Simulation summary

Si vacancy with added 3 H near the interface of pseudomorphic Si0.5Ge0.5 on Si(001), 3.4 Å from interface 1 on the Si side / TASK (remark: one site in one model; shallow levels aren't counted) / thermodynamically stable charge state for E_F at the Si0.5Ge0.5 valence band maximum: 0.00 e / thermodynamically stable charge state at E_F = E_CBM in Si0.5Ge0.5: -1 e